First-principles data

formula, system, theory, remark, integrated spin density summed over all As sites [electrons], integrated spin density summed over all Ga sites [electrons], integrated spin density summed over all W sites [electrons]
ZB GaAs, "W at the Ga position, charge 0, spin 1/2, about D2d symmetry", DD-PBE0 on HSE06 geometries, the ground state is unsure, 0.08, 0.15, 0.77